Simulation summary

Calculations on C on O's site next to C on Si's site in α-quartz SiO2 (P3221) (charge +1, C1 symmetry, local vibrational mode: the highest of 3) with PBEsol at r²SCAN's lattice (remark: its lab check passed, but had no case like this) yield a harmonic wavenumber of 1482 cm-1.
With rev-vdW-DF2//r²SCAN+rVV10, we obtain for the reaction N-H* + Ru(EtCp)2 → N-Ru(EtCp)* + EtCpH (Ru(EtCp)2 = bis(ethylcyclopentadienyl)ruthenium) at a full inhibitor layer of dichlorodimethylsilane (bound by SiMe2Cl2 + H* → SiC2H6Cl* + HCl; 2.6 per nm²) on a-Si3N4 slab terminated by NH2 (4.3 nm⁻²) and NH (4.3 nm⁻²) (1.16 nm² surface unit cell) (remark: not checked against measurements; its edge-sharing tetrahedra may be unusually reactive; one patch of a glass that a learned potential made; the separated products may be too high; the slab has a lower form) a reaction energy (from the separated reactants to the separated products) of 2.22 eV.
Calculations on the elementary step *NH3 → *NH2 + *H on Ir(111) in the presence of 1.9 adsorbed MeCp per nm² (1.61 nm² surface supercell) with harmonic transition-state theory on RPBE//rev-vdW-DF2 (remark: any barrier to entering the layer is left out) yield a log10 of the reaction probability per collision from the gas (300 °C, if the layer doesn't block it) of -10.1.
With r2SCAN meta-GGA, we obtain for O at the coincidence interface of Cu(111) with Al-terminated α-Al2O3(0001) (one solute atom per 0.72 nm², matched at 13:4 surface cells, rotated by 13.9°, Al2O3 strained by -4.2% and -4.2%) (remark: this method missed its lab check; an idealized interface, with no sites tried inside the Al2O3; the cell's two interfaces act on each other across the thin layer; the fracture surfaces are metastable) a Rice-Wang change in the work of separation per solute atom (negative if embrittling) (solute on the Al2O3 fracture surface) of 3.47 eV and a change in the work of separation per area (solute on the Al2O3 fracture surface) of 0.77 J/m².